Simulation summary

At the optB88-vdW level, the Sc-Hf-Rh compound ScHfRh2 (space group Fm-3m) shows a DOS within ~0.4 eV of E_F of 0.712 states/eV per atom.